## TiGeAs [I4mm]
hybrid DFT (HSE06) results
remark: without LO-TO splitting
highest zone-center phonon: 258 cm-1

## Sc3ZnAl2 [P4/mmm], +3% biaxial strain in the (110) plane
SCAN+rVV10 results
volume: 19.7 Å³/atom